Calculated properties

At the PBEsol on HSE06 geometries level, a fluorine substitutional on oxygen neighboring a fluorine substitutional on oxygen in α-quartz germanium oxide [P3121, No. 152] (charge -1, spin 1/2, about C1 symmetry, nucleus: O with 2 Ge at 1.72 to 1.82 Å, 1.82 Å from the atom with the most spin, the higher in isotropic coupling's size of 2 such) (remark: this charge is never the stable one) shows an isotropic ¹⁷O hyperfine coupling a of -111 MHz, an axial ¹⁷O hyperfine coupling b (A∥ = a + 2b) of -6.29 MHz, a quadrupole coupling eQVzz/h of ¹⁷O of -7.53 MHz and a net spin on the atom (in its Voronoi cell) of 0.054 electrons.
According to r²SCAN, the Si primary knock-on atom (PKA) in disilicon dinitride oxide (sinoite structure with axes ordered c < b < a, struck atom with 3 N and 1 O neighbours, 200-atom supercell at 0 K, kicked along [-1 0.3 -0.33], 23° from pointing at a bonded neighbour, on a path that misses the O atom 1.5 Å ahead by 0.6 Å, one trajectory after a 32.6 eV recoil) (remark: not checked against measurements) has an energy stored in the relaxed damage of 7.42 eV.
According to optB88-vdW//rev-vdW-DF2, the reaction N2H4* → 2 NH2* on Mo(321) precovered with 1.2 PhEt per nm² (1.67 nm² cell, PhEt: ethylbenzene) (remark: the same calculation in rev-vdW-DF2 missed its lab check on clean surfaces' barriers) has an activation barrier from the adsorbed reactant of 0.11 eV and a reverse activation barrier from the separately adsorbed products of 3.68 eV.
According to DD-r2SCAN, a titanium substitutional on magnesium neighboring a missing oxygen atom in B1 magnesia (lowest-energy structure taken separately for each charge) (remark: the supercell may bias an open shell's anisotropy; not checked against measurements) has a lowest principal value of the elastic dipole (positive if it expands the crystal) (charge -1, Fermi level at the valence band top) of 5.3 eV, a middle principal value of the elastic dipole (positive if it expands the crystal) (charge -1, Fermi level at the valence band top) of 11.3 eV and a highest principal value of the elastic dipole (positive if it expands the crystal) (charge -1, Fermi level at the valence band top) of 11.3 eV.
At the r²SCAN level, a lutetium interstitial in lutetium monosilicide [Cmcm, No. 63] (remark: not checked against measurements; its lowest form is Lu on Si's site plus Si interstitial) shows a binding energy (positive if they attract) (Lu on Si's site and Si interstitial) of 1.40 eV.
At the r²SCAN level, anatase TiO2 (I41/amd) containing 9.1×10²⁰ cm⁻³ substitutional Si on Ti sites (3.12% site fraction) (neutral dopants arranged periodically, fixed undoped r2SCAN cell, without spin-orbit interaction) (remark: not checked against measurements) shows a band velocity relative to the undoped band's (corrected for the array's band folding, conduction band, at the level that one electron per dopant would reach) of 0.96, a spectral weight kept by the unfolded band (conduction band, at the level that one electron per dopant would reach) of 92 %, a share of the band on Si (conduction band, at the level that one electron per dopant would reach) of 0.0 % and a share of the band on the replaced atom before doping (conduction band, at the level that one electron per dopant would reach) of 3.0 %.
According to DD-PBE0 + transition-state theory with r2SCAN prefactors, interstitial O in loosely packed, low-density amorphous InGaZnO4 (4.75 g/cm³) (average over sites) (remark: a learned potential made the glass; not checked against measurements; a lower hop is often missed) has a log10 of the lowest-barrier hop's rate per second (charge -2, the spare oxide ion moves on, at 100 °C) of 2.7, a log10 of the lowest-barrier hop's rate per second (charge -2, the spare oxide ion moves on, at 250 °C) of 5.7 and a log10 of the lowest-barrier hop's rate per second (charge -2, the spare oxide ion moves on, at 400 °C) of 7.3.
According to r2SCAN (VASP), sodium interstitial at an intrinsic-type stacking fault with (111) fault plane in carbon [Fd-3m, No. 227] (charge state +1, relative to its most stable bulk site) (remark: not checked against measurements) has a site energy (1.0 Å from the fault's middle, beside 6 C) of -3.147 eV, a site energy (2.9 Å from the fault's middle, beside 4 C) of -0.037 eV, a site energy (3.4 Å from the fault's middle, beside 10 C) of -0.035 eV and a site energy (4.9 Å from the fault's middle, beside 4 C) of -0.001 eV.
According to r2SCAN ΔSCF on HSE06 geometries, an N atom (bonded to 1 Si at 1.77 Å and 3 Ga at 1.98 to 2.04 Å; bonded to the added Si; 1.4 Å into the GaN from the interface at the Ga face (0001) of GaN) at a Ga dangling bond (backed by three N) with Si in place of the Ga (charge +1; spin moment 1 μB; 0.8 Å into the GaN from the interface at the Ga face (0001) of GaN) in a stack of GaN capped with SiO2 on its polar surfaces (remark: atoms' shifts narrowly missed their lab check; one small model of the interface; the mean of any spin-split line) has a core-level N 1s binding-energy shift (relative to the mean line inside the GaN without the defect) of 0.64 eV.
According to LAK ΔSCF on r2SCAN geometries, a random atom in amorphous In-Ga oxide (In:Ga = 1:2) (defect-free) (remark: not checked against measurements; a learned potential made the glass) has a core-level In 3d binding-energy shift (relative to its element's mean in the defect-free film, mean over 16 sites) of 0.04 eV, a core-level In 3d binding-energy shift (relative to its element's mean in the defect-free film, lowest of 16 sites) of -0.41 eV, a core-level In 3d binding-energy shift (relative to its element's mean in the defect-free film, highest of 16 sites) of 0.51 eV, a scatter (1σ) of the core-level In 3d binding-energy shift (over 16 sites) of 0.27 eV, a core-level In 3d binding-energy shift (relative to its element's mean in the defect-free film, mean over the 6 sites where it's bonded to 5 O) of 0.15 eV and a core-level In 3d binding-energy shift (relative to its element's mean in the defect-free film, mean over the 9 sites where it's bonded to 6 O) of -0.01 eV.
According to HSE06, a calcium substitutional on hafnium neighboring a tantalum substitutional on hafnium in monoclinic hafnium dioxide (charge 0, spin 1/2, about C1 symmetry, nucleus: Hf with 7 O at 2.02 to 2.36 Å, 2.04 Å from the atom with the most spin) (remark: this charge is never the stable one; the isotropic part lacks core polarization) has an isotropic ¹⁷⁷Hf hyperfine coupling a of -26.5 MHz and an axial ¹⁷⁷Hf hyperfine coupling b (A∥ = a + 2b) of -1.07 MHz.
At the r²SCAN level, interstitial carbon in niobium subnitride [P-31m, No. 162] (a further low-energy defect structure, host N dislodged to an off-lattice position by C taking its site, 6 Nb and 1 N around the C atom, which lies 0.14 Å from the closest ideal N site) shows a shortest C-Nb distance of 2.15 Å and a shortest C-N distance of 2.66 Å.
At the transition-state theory on rev-vdW-DF2//r2SCAN+rVV10 level, the reaction I* + H* → HI(g) (recombinative desorption) at the two atoms of one dimer (Si-I and Si-H) on otherwise chlorine-terminated Si(001)-2×1 surface (2.36 nm² supercell) (remark: r2SCAN+rVV10 missed its lab check on barriers; the products lie above the transition state; the saddle may be that of another motion) shows a log10 of the rate constant of crossing the barrier in s⁻¹ (400 °C) of -2.4, a log10 of the rate constant of crossing the barrier in s⁻¹ (600 °C) of 1.4, a log10 of the rate constant of crossing the barrier in s⁻¹ (800 °C) of 3.7 and a log10 of the rate constant of crossing the barrier in s⁻¹ (1000 °C) of 5.3.
According to HSE06, a near-interface V_Si in the HfO2/SiO2/Si(110) gate stack (0.8 Å into the Si from interface 1, the upper (110) face of Si against SiO2, at a site bonded to 1 O + 3 Si) (remark: one site in one model; one charge is only metastable; includes a wider rearrangement of the stack; the carrier is trapped on other atoms nearby; this method missed its lab check) has a transition level above valence band of Si (-1/-2) of 1.48 eV, a transition level below conduction band of Si (-1/-2) of -0.35 eV, a transition level above valence band of amorphous SiO2 (-1/-2) of 5.02 eV, a transition level below conduction band of amorphous SiO2 (-1/-2) of 2.45 eV, a transition level above valence band of amorphous HfO2 (-1/-2) of 4.34 eV and a transition level below conduction band of amorphous HfO2 (-1/-2) of 1.22 eV.
According to rev-vdW-DF2, an ordered monolayer of the phosphonic acid C7H9O3P (R-PO(OH)2 → RPO3H* + ½ H2, R = benzyl) on unmodified NiAl (110) surface (surface density 4.33 molecules per nm², 2 in each cell) (remark: this kind of calculation missed its lab check; such tilts were far too large) has a mean tilt of the tails from the surface normal of 37.5 degrees.
At the RPBE//rev-vdW-DF2 level, the HfNBr3 adsorbate on the Hf/N-terminated HfN(100) facet (remark: the same calculation in rev-vdW-DF2 missed its lab check) shows a formation energy (against Hf(s), HBr(g), NH3(g) and H2(g)) of -6.80 eV.
At the PBEsol on r2SCAN geometries level, Li substituted at the Ta position in non-crystalline Cu50Ta50 (average over sites) (remark: not checked against measurements; a learned potential made the glass; only 2 sites gave a value) shows a substitution energy (against bulk Li and bulk Ta) of 0.97 eV.
According to r²SCAN, GB diffusion of Mg in the Σ5 (210)[001] symmetric tilt GB of fcc Ir (remark: this method missed its lab check) has an activation energy including any defect formation (along [001]) of 2.97 eV, an activation energy including any defect formation (along [1-20]) of 3.25 eV, an activation energy in the easiest direction minus the bulk's of -1.29 eV and an activation energy in the easiest direction minus the bulk's, plus the segregation energy of -1.81 eV.
At the HSE06 on r2SCAN geometries level, a Ga atom (bonded to 4 O; 3.60 Å from the defect) at interstitial H (charge -1; as a hydroxyl; nearest metals Ga at 2.4 Å, Ga at 2.5 Å, Ga at 2.6 Å, Ga at 2.6 Å and Ga at 2.9 Å) in amorphous Ga-Zn mixed oxide with a molar Ga-to-Zn ratio of 5:1 (remark: such values missed their lab check; a learned potential made the glass; metals trap two of the electrons; includes a lasting rearrangement of the glass) shows a quadrupole coupling C_Q of ⁷¹Ga of 19.3 MHz.
At the ωB97M-V/SMD//B3LYP-D4 level, the transition state in the aqueous cleavage of the Hf-N bond of HfF3-NHHf(OH)3 (a cluster model of the oxidised surface of a nitride of Hf) by OH⁻ (3 further explicit waters, etchant at 1 mol/L, hydrolysis; at this point: Hf-N breaks) shows a Hf-N Wiberg bond order (bond to the leaving group) of 0.07, an intrinsic atomic orbital charge on the central Hf of 1.88 e and an intrinsic atomic orbital charge on the leaving N of -1.02 e.
At the r²SCAN level, oxygen interstitial near the heterointerface of an amorphous Al2O3 film on amorphous In3GaZn2O8 (2.7 Å into the amorphous In3GaZn2O8 from interface 1, bonded to 1 In + 1 O + 1 Zn at charge +1, bonded to 2 Ga + 1 In at charge -2, Fermi level at the VBM of amorphous In3GaZn2O8, against O2 molecules) (remark: one site in one model; not checked against measurements) shows a formation energy (charge -1) of 1.90 eV.
According to harmonic transition-state theory on rev-vdW-DF2, the reaction Si3H8* → SiH3SiHSiH3* + H* on Si-terminated Mo3Si(110) precovered with 5.9 I per nm² (1.35 nm² cell) (remark: this method missed its lab check on clean surfaces' barriers; an adsorbate has partly split; the layer rearranges into a higher form than its reference, and a lower one may exist) has a log10 of the backward rate constant in s⁻¹ (300 °C, per site at unit coverages) of 10.1.
According to HSE06, interstitial nickel in MgZn3Se4 [P-43m, No. 215] (atomically ordered alloy) has a distance from the Ni atom to its nearest neighbour, Se (charge +2) of 2.43 Å, a distance from the Ni atom to its nearest neighbour, Se (charge +1) of 2.46 Å and a distance from the Ni atom to its nearest neighbour, Se (charge 0) of 2.36 Å.
At the r2SCAN+rVV10 on r2SCAN geometries level, one extra Ni atom in 7% F fluorosilicate glass (SiOF) (Fermi level in the centre of the gap) (remark: not checked against measurements; the glass is a bond-switching model) shows a most stable charge state of 1 e.
According to HISS + transition-state theory with r2SCAN prefactors, H interstitial in amorphous Sn-Zn-O (Sn:Zn = 1:2) (structure 2, 154 atoms per cell) (remark: a learned potential made the glass; the activation energy is too high, to judge by measurements on In-Ga-Zn oxides) has an activation energy of the defect's diffusivity (charge +1, 100 to 400 °C) of 1.60 eV and a log10 of the diffusivity's Arrhenius prefactor in cm²/s (charge +1, 100 to 400 °C) of 0.2.
At the TASK level, V_O defect in the interface region of a-SiO2 on a-InGaZnO4, interface model 2 (at a depth of 6.6 Å in amorphous InGaZnO4 from interface 1) (remark: one site in one model; shallow levels aren't counted; the defect moves or rebonds away from this site; a lower structure may be missing) shows a stable charge across the gap of amorphous InGaZnO4 of 2 e.
According to rev-vdW-DF2//r2SCAN+rVV10, the etch reaction GaF3(s) + 2 N2H4(g) → GaF3(N2H4)2(g) of GaF3 (bulk) [R-3c] (remark: only r2SCAN+rVV10 has a lab check's verdict) has an overall reaction energy per atom removed of -0.35 eV.
At the r2SCAN-D4//ωB97X-D3(BJ) level, gaseous NiMe2(tmeda) (name: dimethyl(tetramethylethylenediamine)nickel) shows an electronic energy of the triplet relative to the singlet of 0.68 eV.
According to r²SCAN, zirconium disilicide [Cmcm, No. 63] (C49 phase (c < a < b setting), uniaxial tension along [001], lateral stresses relaxed) (remark: past the first instability in r2SCAN) has a volume change (at 25% tensile strain) of 13.2 % and a volume change (at 27.5% tensile strain) of 13.7 %.
At the optB88-vdW//rev-vdW-DF2 level, the reaction Co(iPr-dad)2* → Co(CH3CH(CH3)NCHCNCH(CH3)CH3)(iPr-dad)* + H* on Co/Si-terminated CoSi(100) precovered with 3.8 I per nm² (1.56 nm² cell, iPr-dad: 1,4-diisopropyl-1,4-diazabutadiene) (remark: the same calculation in rev-vdW-DF2 missed its lab check on clean surfaces' barriers; the search may have missed a lower arrangement of the layer) shows an activation barrier from the adsorbed reactant of 0.94 eV.
According to r²SCAN, BAs (space group F-43m) doped with 5.7×10²⁰ cm⁻³ Be occupying 1.56% of the B sublattice (neutral dopants arranged periodically, fixed undoped r2SCAN cell, without spin-orbit interaction) (remark: not checked against measurements) has a dopant scattering potential for holes (rms matrix element times cell volume, between states 0.57 Å⁻¹ apart and 0.35 eV from the band edge) of 31 eV Å³.
At the RPBE//r2SCAN+rVV10 level, the etch step CF4(g) → CF3 (on 2 Ru) + F (on 1 Al and 1 Ru) (CF4 breaking its C-F bond) on bare (110) facet of RuAl (1.00 nm² surface cell) (remark: not checked against measurements; its electronic state is in doubt; r2SCAN+rVV10's magnetism here may be an artefact) shows an activation barrier (from the adsorbed state) of 1.55 eV, a transition-state energy (relative to the separated reactants) of 1.71 eV, a reverse barrier of 2.02 eV and an overall barrier (largest rise from any state to a later one) of 1.71 eV.